DFT results

orthorhombic CuInSbTe4 in Imma by r2SCAN -> θD from elastic constants 159.9 K
monoclinic NiPdS4Sr2 in C2/m by GW (G0W0@r2SCAN) -> calculated Eg (direct) 0.779 eV
rhombohedral Bi8Te3 in R-3m, -3% uniaxial strain along [0001] by rev-vdW-DF2 -> strain energy Es 3.012 meV atom⁻¹, uniaxial stress (tension positive) -0.932 GPa
monoclinic Ag3Au8 in C2/m by TM -> average DOS within approximately ±0.4 eV of the Fermi level 0.273 states/eV per atom
monoclinic aluminum arsenate (AlAsO4) in C2 by MGGAC -> electron effective mass m* 0.74 m_e
trigonal Pt3S3SeTe2 in P3m1, P3m1 order with 17% unlike pairs by OFR2 (remark: doubtful: it includes the strain energy of another functional's geometry) -> energy difference ΔE with respect to the P3m1 arrangement having 33% dissimilar-atom pairs -0.456 meV atom⁻¹
hexagonal AgNiS2 in P63/mmc, +2.25% biaxial strain in the (0001) plane by PBEsol+SOC -> average DOS within approximately ±0.2 eV of the Fermi level 0.685 states/eV per atom
tetragonal F6K2LaNa in I4/m by DD-PBE0 -> calculated Eg (direct) 11.75 eV
β-gallium(III) selenide in Cc, +1% uniaxial strain along [010] by SevenNet-0 (machine-learned potential) -> strain energy Es 0.277 meV atom⁻¹, uniaxial stress (tension positive) 0.338 GPa
monoclinic AuHf4Pd3 in Pm by MACE-MPA-0 (machine-learned potential) -> average volume per atom 19 A^3/atom
monoclinic NbO8TiV2 in P2/m, at 2.5 GPa by PBEsol -> average volume per atom 10 A^3/atom
rhombohedral Mg4SSe2Te in R3m by PET-MAD-S 1.6 (machine-learned potential) -> single-crystal elastic constant C44 15.44 GPa, Poisson's ratio (Voigt–Reuss–Hill average) 0.329, speed of sound (longitudinal, polycrystalline) 4.674 km s⁻¹, transverse sound velocity vt of the polycrystalline aggregate 2.359 km s⁻¹, θD from elastic constants 262.3 K
tetragonal CoV in P4/nmm by HSE06 (remark: doubtful: it includes the strain energy of another functional's geometry) -> heat of formation -0.2 eV atom⁻¹
trigonal F2O6P2V in P-3 by mBEEF -> total magnetic moment per atom 0.1 μB/atom
triclinic Ag2As2AuK3 in P1 by r2SCAN -> heat of formation -0.5 eV atom⁻¹
ZrNiAl-type AlGdPd by PBEsol+SOC -> average DOS within approximately ±0.2 eV of the Fermi level 0.755 states/eV per atom, maximum atom-resolved spin moment 6.769 Bohr magnetons, maximum absolute local orbital moment 0.046 Bohr magnetons
trigonal As4BIn5Sb2 in P3m1 by PET-OMAD-S (machine-learned potential) -> average volume per atom 28 A^3/atom
MgAl2O4 spinel in Fd-3m by r2SCANh -> calculated Eg (direct) 7.110 eV
rhombohedral Ge6Si5Sn3 in R3m by r2SCAN -> heat of formation 0.1 eV atom⁻¹
rhombohedral Sc2SeY in R3m by PET-MAD-S 1.6 (machine-learned potential) -> lowest optical-branch frequency at the BZ center (negative for an imaginary mode) 83.16 cm^-1
4H-silicon by r2SCAN -> single-crystal elastic constant C33 218.2 GPa, single-crystal elastic constant C44 57.89 GPa, Poisson's ratio (Voigt–Reuss–Hill average) 0.214, Vickers hardness HV from an empirical formula 10.39 GPa, speed of sound (longitudinal, polycrystalline) 9.033 km s⁻¹, transverse sound velocity vt of the polycrystalline aggregate 5.446 km s⁻¹ [measured: Si (Fd-3m): Poisson's ratio = 0.279, longitudinal speed of sound = 8.43 km/s (approximate), transverse speed of sound = 5.32 km/s (298 K, quasi-isotropic); Si (cubic, Fd-3m): Knoop hardness = 1150 kgf/mm² (298 K)]
rhombohedral BaTiO3 in R3m by HSE06 (remark: doubtful: it includes the strain energy of another functional's geometry) -> heat of formation -3.3 eV atom⁻¹ [measured: BaTiO3 (P4mm): formation enthalpy = -1659.8 kJ/mol (298 K)]
MgPd5Zn2 in I4/mmm by PET-MAD-S 1.6 (machine-learned potential) -> average volume per atom 15 A^3/atom
rhombohedral In8Pt6Si in R-3 by PET-MAD-S 1.6 (machine-learned potential) -> heat of formation -0.6 eV atom⁻¹
Sc4NiIn3 in P4/mmm, spins alternating (100) planes by r2SCAN -> mass per unit volume 5.854 g/cm³, average nearest-neighbour interatomic distance 2.974 Å
MnPb4 in Fmmm, +2% biaxial strain in the (001) plane, other dimensions held by r2SCAN (remark: not the ground state; doubtful: the average over energy may be far from the value at the Fermi level itself, and can even change the other way) -> average DOS within approximately ±0.4 eV of the Fermi level 0.601 states/eV per atom
orthorhombic NbO6Rb2Ta in Imm2 by TASK (remark: doubtful) -> directional harmonic mean hole mass ⟨1/mh*⟩⁻¹ 1.700 m_e
rhombohedral CuO3Y in R-3c by r2SCAN -> average volume per atom 11 A^3/atom
Ga4AlSb5 in Cm by PBEsol (remark: doubtful: it relaxed to a cell whose proportions differ from the given one's by over 8%; without LO-TO splitting) -> ω_max(Γ) 322 cm^-1
orthorhombic Ag2CoCu6Ni6 in Fmm2, at 4 GPa by PBEsol -> distance from Ag to its farthest first-shell neighbor 2.681 Å, volume change -2.095 %
carbon tetrafluoride phase II by CAM-B3LYP -> calculated bandgap 14.9 eV
tetragonal CoCrCuIn in P4/nmm by r2SCAN -> total magnetic moment per atom 1.1 μB/atom